Formula & Space group & Functional & Result \\
\hline
CdCu$_{4}$Sc & F$\bar{4}$3m & LDA & density of states within about 0.2 eV of the Fermi energy 0.498 states/eV per atom \\
AgAlSc & Amm2 & SOGGA & cell volume per atom 18.2 A^3/atom \\